Calculated properties

Calculations on S substituting for N (site 8 of 8) in Sc5In3N8 (space group P4mm, tetragonal) (12.5% S-doped) with HSE06 hybrid DFT yield a theoretical energy of the lowest unoccupied state relative to the highest occupied state of 0.000 eV.
Calculations on the (100) surface of Sc3SnO (space group P4/mbm) (6.2 Å film) with optB88-vdW yield a WF of 2.36 eV.
Calculations on LaCu2Au (space group Cmcm) with r2SCAN meta-GGA yield an average distance between Cu and its 12 nearest neighbours of 3.001 Å.
With HSE06 hybrid DFT, we obtain for Bi substituting for Te (next to 1 Cd and 3 Zn) in CdZn7S6Te2 (space group Cm, monoclinic) (1 of 4 replaced) (remark: doubtful) a theoretical widest gap in the density of states around E_F of 0.339 eV.
With rVV10, we obtain for a (10-10) film of CaBi (about 13 Å thick, with Ba for the outermost Ca) (remark: doubtful) a WF of 1.90 eV.
With r2SCAN meta-GGA, we obtain for Rh2ZnIn5 (space group P42/m) a formation energy of -0.39 eV atom⁻¹.
Calculations on Fe substituting for Mo (site 4 of 4) in Mo2S3Te (space group Pmm2, orthorhombic) (1 of 8 replaced) with r²SCAN+rVV10 (remark: doubtful: the moment doesn't fit the electron count, so bands are partly filled on this k-mesh) yield a total spin magnetic moment of the cell of 2.114 Bohr magnetons and a max. atomic spin moment m_s of 2.602 Bohr magnetons.
With HISS, we obtain for the (110) Hf3ZrC4 surface (space group P4/mmm, tetragonal) (t_film = 6.9 Å) (remark: doubtful: it includes the strain energy of another functional's geometry) a specific surface energy of 1.91 J/m2.
Calculations on the (010) Hf5Zr2N2 surface (space group C2/m, monoclinic) (t_film = 8.8 Å) with DFT (PBEsol) yield a WF of 3.54 eV.
With r2SCAN meta-GGA, we obtain for Re substituting for Ti in CaTi2O4 (space group Cmcm, orthorhombic) (1 of 12 replaced) a density of states within about 0.4 eV of the Fermi energy of 0.391 states/eV per atom.
With r2SCAN meta-GGA, we obtain for P substituting for N in WN2 (space group Fd-3m, cubic) (1 of 16 replaced) a lattice parameter a of 8.617 Å, a ⟨d⟩ from the doped site to its 2 NNs of 2.234 Å and a ΔV/V (per-atom volumes) of 3.955 %.
With DFT (PBEsol), we obtain for Ga5Al2Sb7 (space group I-4m2, tetragonal) an elastic stiffness c13 of 38.10 GPa, an elastic stiffness c33 of 79.93 GPa, an elastic stiffness c44 of 38.42 GPa, a Poisson's ratio (Hill) of 0.254 and a Vickers hardness H_V from an empirical formula of 4.630 GPa.
With HSE06 hybrid DFT, we obtain for a neutral V interstitial in Ta6NbVC4 (space group P3m1) (48-atom cell, from the pure elements) (remark: doubtful: it includes the strain energy of another functional's geometry) a formation energy of 3.23 eV.
Calculations on Sn4ZrGeS12 (space group C2/m, monoclinic) with vdW-DF (remark: doubtful: it includes the strain energy of another functional's geometry) yield an energy relative to the composition-weighted average of Sn2GeS6 and Sn2ZrS6 in their P-3m1 forms of 21.62 meV per atom.
Calculations on Sc3Al3SiN5 (space group Cm, monoclinic) (close dopant pair) with optB88-vdW yield a theoretical energy of the lowest unoccupied state relative to the highest occupied state of 0.000 eV.
With HSE06 hybrid DFT, we obtain for a neutral Zr vacancy defect in Hf2Zr3Sb3 (space group P6_3/mcm, hexagonal) (32-atom simulation cell) a density of states within about 0.4 eV of the Fermi energy of 0.556 states/eV per atom.
Calculations on a neutral Zn vacancy (site 4 of 4) in Zn7Se6Te (space group Imm2) (28-atom cell, from the pure elements) with r²SCAN+rVV10 yield a formation energy of 3.57 eV.
With HSE06 hybrid DFT, we obtain for I substituting for S (site 2 of 3) in NaScP2S6 (space group Fdd2, orthorhombic) (1 of 24 replaced) (remark: doubtful: a label or description may not fit the structure that was computed) an average distance from the impurity site to its closest neighbour of 2.882 Å.
Calculations on the (010) Ag3Zn3Al2 surface (space group C2/m, monoclinic) (t_film = 6.9 Å) with HSE06 hybrid DFT (remark: doubtful: it includes the strain energy of another functional's geometry) yield a specific surface energy of 0.73 J/m2.
Calculations on Pd substituting for Ni in TiRh2Ni (space group P4/mmm, tetragonal) (1 of 8 replaced) with HSE06 hybrid DFT yield an energy of substitution of -0.18 eV.
Calculations on PbSn2Te3 (space group Immm) with r2SCAN meta-GGA yield a lattice parameter a of 4.544 Å, a unit-cell parameter b of 6.426 Å and a unit cell dimension c of 13.64 Å.
Calculations on the (110) surface of TiIrCoSi (space group F-43m) (8.3 Å film) with HSE06 hybrid DFT (remark: not the ground state) yield a max. atomic spin moment m_s of 1.758 Bohr magnetons.
Calculations on a neutral N vacancy defect (site 6 of 6) in Zr4TiNbN6 (space group P3m1, trigonal) (48-atom supercell, referenced to the pure elements) with r²SCAN+SOC (remark: doubtful: it includes the strain energy of another functional's geometry) yield a formation energy of 3.45 eV.
With r2SCAN meta-GGA, we obtain for PtCuPS2 (space group Cmc2_1, orthorhombic) a lattice parameter a of 3.684 Å, a unit-cell parameter b of 15.71 Å and a unit cell dimension c of 5.734 Å.